A (001) film of Ba2PdGa2 (about 11 Å thick (on the ordered crystal's own axes), with Cd for the outermost Ga) was studied in r²SCAN, where its density of states within about 0.2 eV of the Fermi level equals 0.816 states/eV per atom.

Within HSE, the (10-11) surface plane of As1 Te2 (space group P-3m1, no. 164) (thickness t = 15.0 Å) (remark: doubtful) is found to have a density of states within about 0.2 eV of the Fermi level of 0.371 states/eV per atom.

Within HSE, the (010) surface plane of intermetallic NbW3Mo (space group Fmm2, no. 42) (thickness t = 6.7 Å) is found to have a density of states within about 0.2 eV of the Fermi level of 0.752 states/eV per atom.

Within GGA-PBEsol, the (11-20) surface of TaV3Ga2C2 (space group P3m1) (7.4 Å film) is found to have a density of states within about 0.2 eV of the Fermi level of 0.771 states/eV per atom.

The (110) surface plane of HfNi2Te3 (hafnium nickel telluride) (space group C2/m, no. 12) (thickness t = 11.2 Å) was studied in r2SCAN+rVV10, where its density of states within about 0.2 eV of the Fermi level equals 0.549 states/eV per atom.

The (010) surface plane of Ag2 Nb3 Se6 Te1 (space group Amm2, no. 38) (thickness t = 15.2 Å) was studied in GGA-PBEsol, where its density of states within about 0.2 eV of the Fermi level equals 0.214 states/eV per atom.

Within LDA, the (311) surface of RhIn2 (space group Fm-3m) (11.4 Å film) (remark: doubtful) is found to have a density of states within about 0.2 eV of the Fermi level of 0.560 states/eV per atom.

Within HSE, the (110) surface plane of intermetallic Mn4Fe2PtNi3 (space group P4mm, no. 99) (thickness t = 4.0 Å) is found to have a density of states within about 0.2 eV of the Fermi level of 0.282 states/eV per atom, a spin polarisation near the Fermi level of 10.71 % and a largest spin moment on one atom of 4.253 μB.

ScTaN2 (space group P63/mmc) was studied in GGA-PBEsol, where its density of states within about 0.2 eV of the Fermi level equals 0.022 states/eV per atom.

The (010) surface plane of Ge2 P1 Sc6 Te3 (space group C2/m, no. 12) (thickness t = 17.7 Å) was studied in r²SCAN, where its density of states within about 0.2 eV of the Fermi level equals 0.349 states/eV per atom.

Within r²SCAN, the (11-20) surface of IrCo3Ni (space group R3m) (7.7 Å film) is found to have a density of states within about 0.2 eV of the Fermi level of 0.904 states/eV per atom, a spin polarisation near the Fermi level of -56.16 % and a largest spin moment on one atom of 2.124 μB.

Within r²SCAN, intermetallic ScHfZnIn (space group P4mm, no. 99) is found to have a density of states within about 0.2 eV of the Fermi level of 0.652 states/eV per atom and a mean Fermi velocity of 2.608 10⁵ m/s.

Within BEEF-vdW, the (11-20) surface plane of intermetallic Ba2ZnAl (space group R3m, no. 160) (thickness t = 6.7 Å) is found to have a density of states within about 0.2 eV of the Fermi level of 1.171 states/eV per atom.

Within MS0, the (100) surface plane of intermetallic LaPd4Sn2 (space group P42/mnm, no. 136) (thickness t = 12.0 Å) is found to have a density of states within about 0.2 eV of the Fermi level of 0.500 states/eV per atom.

Within r²SCAN, the (100) surface of PtGaSi (space group P4/nmm) (10.3 Å film) (remark: doubtful) is found to have a density of states within about 0.2 eV of the Fermi level of 0.393 states/eV per atom.

Within r²SCAN, the (001) surface plane of intermetallic RhPt2Bi4 (space group C2/m, no. 12) (thickness t = 12.1 Å) is found to have a density of states within about 0.2 eV of the Fermi level of 0.547 states/eV per atom.